Crystal, Space group, System, Functional, Remark, Result
"SiH(GeH3)(OH)-H + HF (Si-H cleavage in water, SiGe cluster model)", -, "3 further explicit waters, etchant at 1 mol/L, associative path", ωB97M-V/C-PCM//B3LYP-D4, "this method missed its lab check; in ωB97M-V/SMD it lies below a neighboring minimum, so is no barrier from that side", free energy of TS1 with respect to the isolated reactants at 25 °C (Si–F formation with 2 H transfers) 61.8 kJ/mol
a-Ga-Zn-O (cation ratio Ga:Zn = 2:1), -, "O atom (bonded to 2 Ga and 1 Zn; 3.70 Å from the defect) at interstitial H (charge -1; as a hydroxyl; nearest metals Ga at 2.4 Å, Zn at 2.4 Å, Zn at 2.5 Å, Ga at 3.0 Å and Ga at 3.4 Å)", HSE06 on r2SCAN geometries, such values missed their lab check; a learned potential made the glass; metals trap two of the electrons; includes a lasting rearrangement of the glass, nuclear quadrupole coupling constant C_Q of ¹⁷O 4.72 MHz
a single Zr adatom on monolayer h-BN, -, -, r2SCAN+rVV10, this method missed its lab check on metal adatoms, ΔE_ads from the free atom (negative = exothermic) -1.007 eV
4H-silicon carbide, P63mc, "nearest-neighbor N_C–Ti_Si pair, 4H polytype, charge 0, spin 1/2, on the hexagonal site of C and the quasi-cubic site of Si, about Cs symmetry", DD-PBE0 on HSE06 geometries, -, net spin magnetization summed over all C sites 0.05 electrons; net spin magnetization summed over all N sites 0.03 electrons; net spin magnetization summed over all Si sites 0.10 electrons; net spin magnetization summed over all Ti sites 0.81 electrons